First-principles data

At the PBEsol level, zirconium tin carbide MAX phase shows an E_f of -0.90 eV per atom.

According to r2SCAN, ZrTiSi2 (Pmc21) has an electrical resistivity at 300 K of 22.8 μΩ cm.